| Formula | System | Functional | Result |
|---|---|---|---|
| the second transition state in the aqueous cleavage of the Si-O bond of Si(OH)2F-OSiH3 (a cluster model of SiO2) by HF with H3PO4 | 3 further explicit waters, etchant at 1 mol/L, its parts already together, associative path; at this point: H transfer | ωB97M-V/SMD//B3LYP-D4 | Wiberg index of the scissile Si–O bond to the leaving group 0.44; charge of the central Si in Knizia's intrinsic atomic orbital scheme 1.97 e; q_IAO(leaving O) -0.90 e |
| the first transition state in the aqueous cleavage of the Si-O bond of Si(OSiH3)2F-OSiH3 (a cluster model of SiO2) by NH2O⁻ | 3 further explicit waters, etchant at 1 mol/L, associative path; at this point: Si-O forms and H transfer | ωB97M-V/SMD//B3LYP-D4 | Wiberg index of the scissile Si–O bond to the leaving group 0.73; charge of the central Si in Knizia's intrinsic atomic orbital scheme 1.96 e; q_IAO(leaving O) -1.01 e; WBI(Si–O, forming) 0.19 |
| second transition state in the aqueous cleavage of the Si-O bond of Si(OSi(OH)3)F2-OSi(OH)3 (a cluster model of SiO2) by OH⁻ | 3 further explicit waters, etchant at 1 mol/L, associative path; at this point: Si-O breaks | ωB97M-V/SMD//B3LYP-D4 | Wiberg index of the scissile Si–O bond to the leaving group 0.21; charge of the central Si in Knizia's intrinsic atomic orbital scheme 2.00 e; q_IAO(leaving O) -1.03 e |
| the second transition state in the aqueous cleavage of the Si-O bond of Si(OH)3-OSi(OH)3 (a cluster model of SiO2) by F⁻ | 4 further explicit waters, etchant at 1 mol/L, associative path; at this point: Si-O breaks | ωB97M-V/SMD//B3LYP-D4 | Wiberg index of the scissile Si–O bond to the leaving group 0.20; charge of the central Si in Knizia's intrinsic atomic orbital scheme 1.94 e; q_IAO(leaving O) -1.07 e |
| second transition state of Si-O bond breaking during aqueous etching of SiO₂ with H₃PO₄ (modeled by the SiF₃-OSi(OH)F₂ cluster) | 3 further explicit waters, etchant at 1 mol/L, associative path; at this point: Si-O forms | ωB97M-V/SMD//B3LYP-D4 | Wiberg index of the scissile Si–O bond to the leaving group 0.63; charge of the central Si in Knizia's intrinsic atomic orbital scheme 2.02 e; q_IAO(leaving O) -1.02 e; WBI(Si–O, forming) 0.06 |
| first intermediate in the aqueous cleavage of the Si-O bond of Si(OH)F2-OSiH3 (a cluster model of SiO2) by HF with H3O⁺ | 3 further explicit waters, etchant at 1 mol/L, its parts already together, associative path; at this point: adduct | ωB97M-V/SMD//B3LYP-D4 | Wiberg index of the scissile Si–O bond to the leaving group 0.64; charge of the central Si in Knizia's intrinsic atomic orbital scheme 2.02 e; q_IAO(leaving O) -0.99 e |
| first intermediate in the aqueous cleavage of the Si-O bond of Si(CH=CH2)(OH)2-OSiH3 (a cluster model of a low-k film or a silane's monolayer) by HF | 3 further explicit waters, etchant at 1 mol/L, associative path; at this point: adduct | ωB97M-V/SMD//B3LYP-D4 | Wiberg index of the scissile Si–O bond to the leaving group 0.48; charge of the central Si in Knizia's intrinsic atomic orbital scheme 1.80 e; q_IAO(leaving O) -0.99 e; Si-F WBO (newly formed bond) 0.46 |
| the intermediate in the aqueous cleavage of the Si-O bond of Si(OH)2F-OSi(OH)3 (a cluster model of SiO2) by NH2O⁻ | 3 further explicit waters, etchant at 1 mol/L, associative path; at this point: adduct | ωB97M-V/SMD//B3LYP-D4 | Wiberg index of the scissile Si–O bond to the leaving group 0.65; charge of the central Si in Knizia's intrinsic atomic orbital scheme 1.90 e; q_IAO(leaving O) -1.03 e |
| third transition state in the aqueous cleavage of the Si-O bond of Si(OH)2-O in the ring Si(OH)2O(Si(OH)2O)2 (a cluster model of strained SiO2) by HF with H3O⁺ | 3 further explicit waters, etchant at 1 mol/L, its parts already together, associative path; at this point: Si-O breaks | ωB97M-V/SMD//B3LYP-D4 | Wiberg index of the scissile Si–O bond to the leaving group 0.23; charge of the central Si in Knizia's intrinsic atomic orbital scheme 1.96 e; q_IAO(leaving O) -0.87 e |
| the first transition state in the aqueous cleavage of the Si-O bond of SiF3-OSi(OSiH3)3 (a cluster model of SiO2) by acid hydrolysis with H3O⁺ | 3 further explicit waters, etchant at 1 mol/L, associative path; at this point: Si-O forms | ωB97M-V/SMD//B3LYP-D4 | Wiberg index of the scissile Si–O bond to the leaving group 0.73; charge of the central Si in Knizia's intrinsic atomic orbital scheme 2.09 e; q_IAO(leaving O) -1.01 e; WBI(Si–O, forming) 0.22 |
| second transition state in the aqueous cleavage of the Si-O bond of Si(OH)3-OHf(OH)3 (a cluster model of a silicate of Hf) by F⁻ | 3 further explicit waters, etchant at 1 mol/L, associative path; at this point: Si-O breaks | ωB97M-V/SMD//B3LYP-D4 | Wiberg index of the scissile Si–O bond to the leaving group 0.24; charge of the central Si in Knizia's intrinsic atomic orbital scheme 1.92 e; q_IAO(leaving O) -0.84 e |
| the second transition state in the aqueous cleavage of the Si-O bond of Si(OH)3-OCH3 (a cluster model of deposited SiO2) by F⁻ | 3 further explicit waters, etchant at 1 mol/L, associative path; at this point: Si-O breaks and 2 H transfers | ωB97M-V/SMD//B3LYP-D4 | Wiberg index of the scissile Si–O bond to the leaving group 0.27; charge of the central Si in Knizia's intrinsic atomic orbital scheme 1.92 e; q_IAO(leaving O) -0.63 e |
| third intermediate in the aqueous cleavage of the Si-O bond of Si(OSiH3)F2-OSiH3 (a cluster model of SiO2) by water (helped by HF) | 3 further explicit waters, etchant at 1 mol/L, associative path; at this point: adduct | ωB97M-V/SMD//B3LYP-D4 | Wiberg index of the scissile Si–O bond to the leaving group 0.69; charge of the central Si in Knizia's intrinsic atomic orbital scheme 1.97 e; q_IAO(leaving O) -1.01 e |
| second TS in the Si-O bond-breaking reaction of the SiO₂ model cluster Si(OH)₃-OSiH₃ with HF₂⁻(aq) | 3 further explicit waters, etchant at 1 mol/L, associative path; at this point: Si-O breaks and H transfer | ωB97M-V/SMD//B3LYP-D4 | Wiberg index of the scissile Si–O bond to the leaving group 0.21; charge of the central Si in Knizia's intrinsic atomic orbital scheme 1.95 e; q_IAO(leaving O) -0.89 e |
| fourth intermediate in the aqueous cleavage of the Si-O bond of Si(NHSiH3)2(OH)-OSiH3 (a cluster model of silicon oxynitride) by H3PO4 | 3 further explicit waters, etchant at 1 mol/L, associative path; at this point: adduct | ωB97M-V/SMD//B3LYP-D4 | Wiberg index of the scissile Si–O bond to the leaving group 0.53; charge of the central Si in Knizia's intrinsic atomic orbital scheme 1.77 e; q_IAO(leaving O) -0.99 e |
| the first intermediate in the aqueous cleavage of the Si-O bond of Si(OH)F2-OSiH3 (a cluster model of SiO2) by F⁻ | 3 further explicit waters, etchant at 1 mol/L, associative path; at this point: adduct | ωB97M-V/SMD//B3LYP-D4 | Wiberg index of the scissile Si–O bond to the leaving group 0.64; charge of the central Si in Knizia's intrinsic atomic orbital scheme 1.99 e; q_IAO(leaving O) -1.01 e |